Simulation summary

Compound; Space group; System; measured; Theory; Remark; Result
Cd2SSeTeZn; Cc, No. 9; -; -; DFT-r2SCAN; -; calculated band gap 1.5 eV
Bi2STeBr2; P3m1; on the lattice of Bi2STeCl2; -; r²SCAN+D3(BJ); -; calculated minimum direct band gap 1.312 eV
BeO4Zn3; I-42m, No. 121; under an applied pressure of 2.5 GPa; -; DFT-r2SCAN; without LO-TO splitting; highest-frequency Γ mode without LO–TO splitting 692 cm⁻¹
Al4Bi3Ga2P3; P-4m2, No. 115; -; -; DFT-PBEsol; -; "arithmetic mean of the Voigt and Reuss shear moduli 29.59 GPa; VRH Young's modulus 76.02 GPa; single-crystal elastic constant C11 102.7 GPa; single-crystal elastic constant C12 29.96 GPa; single-crystal elastic constant C13 43.81 GPa; single-crystal elastic constant C33 89.14 GPa"
Ca4PdPtAu2P4; Imm2; -; -; DFT-HSE06; -; bulk modulus K 83 GPa
zincblende MgSe; -; -; band gap 4.05 eV (zinc blende, 300 K); DFT-HSE06; -; calculated band gap 3.6 eV
Si2GeSn; Cm; -1.5% uniaxial strain along [010]; -; BEEF-vdW; -; lowest optical phonon frequency at Γ (imaginary shown as negative) 27.83 cm⁻¹
MnSi2; P4/mmm, No. 123; -; -; DFT-HSE06; -; "single-crystal elastic constant C13 91.72 GPa; single-crystal elastic constant C33 449.8 GPa; single-crystal elastic constant C44 138.7 GPa; largest single-site spin moment (m_max) 1.053 Bohr magnetons; Voigt-Reuss-Hill Poisson ratio ν_VRH 0.296; isotropic aggregate V_P 7.983 km s⁻¹"
Cu2S2Se2SnZn; C2, No. 5; -; -; HISS; -; calculated band gap 1.5 eV
Ca2Pd3Si; R-3m, No. 166; (11-20)-plane biaxial strain: +2%, cell clamped out of plane; -; DFT-PBEsol; without LO-TO splitting; highest-frequency Γ mode without LO–TO splitting 250 cm⁻¹
CaZnSi; I41md; -; -; HISS; -; lowest optical phonon frequency at Γ (imaginary shown as negative) 113.0 cm⁻¹
Ta3NbCo4Ge4; P-43m; +1% uniaxial strain along [110], other dimensions held; -; DFT-r2SCAN; -; "E(ε) − E(0) 1.651 meV per atom; uniaxial stress (tension positive) 3.459 GPa"
Ge7Si; Cm; +4.5% shear strain between [100] and [010]; -; GFN1-xTB (tight binding); -; "E(ε) − E(0) 4.554 meV per atom; shear stress σ_s 1.316 GPa"
Al2C2NbZr3; P3m1, No. 156; -; -; PBEsol+DMFT; -; "largest long-lived d-shell local moment in the paramagnetic state 0.052 Bohr magnetons; max. instantaneous d moment 1.696 Bohr magnetons; quasiparticle mass enhancement 1.029"
Be2Se4TeZn3; R3m, No. 160; -2% equibiaxial strain in (11-20); -; DFT-PBEsol; -; volume per atom 21 Å3/atom
AgCl3Mg; R-3, No. 148; (0001)-plane biaxial strain: +4.5%, cell clamped out of plane; -; PBEsol+D3(BJ); -; mean in-plane stress (negative in compression) 4.487 GPa
anti-CdI2-type OTi2; -; [11-20]–[1-100] shear strain: +3%; -; DFT-HSE06; -; "density of states within about 0.2 eV of the Fermi energy 0.248 states/eV per atom; ⟨v_F⟩ 5.245 10⁵ m/s; E(ε) − E(0) 4.327 meV per atom; shear stress σ_s 4.015 GPa"
Co4NiPt; P6/mmm, No. 191; under an applied pressure of 12 GPa; -; DFT-PBEsol; -; "density of states within about 0.2 eV of the Fermi energy 1.028 states/eV per atom; spin polarization near the Fermi level -74.57 %; largest single-site spin moment (m_max) 1.736 Bohr magnetons"
GeNaP; P3m1, No. 156; -; -; RPA@r²SCAN; -; heat of formation -0.4 eV atom⁻¹
Rb2VF4; I4/mmm; -0.5% biaxial strain in the (001) plane; -; DFT-PBEsol; -; total magnetic moment per atom 0.0 μ_B/atom
AcK2SbSe4; P2/m, No. 10; -; -; DFT-r2SCAN; -; hole conductivity effective mass (directional harmonic mean) 0.921 m_e
ordered Zr0.5Ti0.5TaSi; I4mm, No. 107; -; -; r²SCAN+SOC; -; volume per atom 17 Å3/atom
ordered In0.25Al0.5Ga0.25As0.5Sb0.5; Pm, No. 6; -1.5% equibiaxial strain in (010); -; DFT-PBEsol; -; volume per atom 27 Å3/atom
Be2O4Pd; Cmmm, No. 65; -; -; SevenNet-l3i5 (machine-learned potential); -; heat of formation -1.2 eV atom⁻¹
MgCuZn2Se4; I-42m; -; -; MACE-MPA-0 (machine-learned potential); -; bulk modulus K 49 GPa
Ir2O6Sr; P-31m, No. 162; -; -; r²SCAN+SOC; doubtful: the run may have ended in a false, metastable or unconverged electronic or spin state; "density of states within about 0.2 eV of the Fermi energy 0.360 states/eV per atom; largest single-site spin moment (m_max) 0.145 Bohr magnetons; maximum on-site orbital magnetic moment (absolute value) 0.013 Bohr magnetons"
AsLaSSr; R3m, No. 160; [11-20]–[0001] shear strain: +3.6%; -; DFT (LDA); -; calculated minimum direct band gap 0.892 eV
Ba4CoCuO6; C2/m, No. 12; -; -; DFT-HSE06; -; calculated band gap 2.8 eV
Co2LiSn; Fm-3m; on the lattice of Co2FeSn; -; PET-OMat-S (machine-learned potential); without LO-TO splitting; highest-frequency Γ mode without LO–TO splitting 400 cm⁻¹
cubic Laves phase Co2Nb; -; uniaxial strain ε = +3% along [111]; -; r²SCAN-L; -; "density of states within about 0.2 eV of the Fermi energy 1.626 states/eV per atom; E(ε) − E(0) 10.71 meV per atom; uniaxial stress (tension positive) 9.238 GPa"
ordered Ba0.75Sr0.25O; Cmmm, No. 65; -; -; r²SCAN+D3(BJ); -; "lowest optical phonon frequency at Γ (imaginary shown as negative) 65.39 cm⁻¹; mean clamped-ion dielectric constant 3.822; long-wavelength index of refraction (isotropic average) 1.955"
AgCdSn; I4mm, No. 107; -; -; DFT-HSE06; -; calculated band gap 0.0 eV